{"compound": "(010) Cd3SeTe4Zn2 surface", "space_group": "Imm2, #44", "system": "4.4 Å film", "method": "r2SCAN", "ionization potential [eV]": 5.5}
{"compound": "K2CrOF5", "space_group": "C2/c", "system": "neutral O vacancy, 36-atom cell", "method": "HSE03", "calculated gap between filled and empty levels [eV]": 2.084, "net spin moment of the cell [μB]": 6, "largest spin moment on one atom [μB]": 2.491}
{"compound": "Cu2GaZr", "space_group": "Fm-3m, #225", "method": "PBEsol", "calculated band gap [eV]": 0.0}
{"compound": "AuMg3Zn8", "space_group": "R3m, #160", "method": "WC", "density of states within about 0.4 eV of the Fermi level [states/eV per atom]": 0.255}
{"compound": "Cd2K2SSe2", "space_group": "C2/m, #12", "method": "PBEsol", "electron effective mass [m_e]": 0.19}
{"compound": "Ta3Nb3Co7", "space_group": "R3m", "system": "Sn substituting for Ta (16-fold site), 1 in 12", "method": "rev-vdW-DF2", "remark": "doubtful: it includes the strain energy of another functional's geometry", "substitution energy [eV]": 1.0}
{"compound": "cubic magnesium nitride", "method": "r2SCAN", "formation energy [eV/atom]": -0.9, "expt.": "formation enthalpy = -461.2 kJ/mol, or -0.956 eV/atom (298 K)"}
{"compound": "Cd4HgO5", "space_group": "C2/m", "system": "(100) surface, 14.4 Å film", "method": "r2SCAN", "remark": "doubtful: the gap is so narrow that the bands may be crossed or inverted", "calculated smallest direct gap [eV]": 0.088}
{"compound": "HfSSe9Sn4", "system": "Se-site As (AsSe) (site 2 of 9) in a sheet, 1 in 18", "method": "SevenNet-0 (machine-learned potential)", "substitution energy [eV]": 1.3}
{"compound": "(110) FePt5 surface", "space_group": "P4/mmm, #123", "system": "3.9 Å film", "method": "PBEsol", "density of states within about 0.2 eV of the Fermi level [states/eV per atom]": 1.539, "spin polarisation near the Fermi level [%]": -2.71, "largest spin moment on one atom [μB]": 3.139}
{"compound": "(100) BPt2Rh surface", "space_group": "Pmmn, #59", "system": "6.9 Å film", "method": "HSE06", "density of states within about 0.2 eV of the Fermi level [states/eV per atom]": 0.521}
{"compound": "Ge8Ni3Pt5Si8", "space_group": "I4/mmm, #139", "method": "PBEsol", "bulk modulus [GPa]": 141}
{"compound": "(010) AlCuSeTe surface", "space_group": "Cc, #9", "system": "16.3 Å film", "method": "r2SCAN", "surface energy [J/m2]": 0.4}
{"compound": "BaPbUCoO6", "space_group": "F-43m", "method": "PBEsol+SOC", "remark": "doubtful: the cell and its end members may not have kept one structure", "energy of mixing from Ba2UCoO6 and Pb2UCoO6 in the Fm-3m structure [meV/atom]": -0.540}
{"compound": "ScVF6", "space_group": "Fm-3m", "system": "neutral F vacancy, 32-atom cell, from the pure elements", "method": "WC", "remark": "doubtful: it includes the strain energy of another functional's geometry", "formation energy [eV]": 5.2}
{"compound": "Hg4SSe2Te", "space_group": "P1, #1", "method": "LDA", "calculated gap between filled and empty levels [eV]": 0.000}